LDA predicts that hexagonal WMoS4 in P-6m2, No. 187 has an energy of formation of -1.08 eV/atom.
MACE-MPA-0 (machine-learned potential) gives In2Ga2P2SbAs in Pmm2 (2 + 2 superlattice) an energy of formation of -0.23 eV/atom.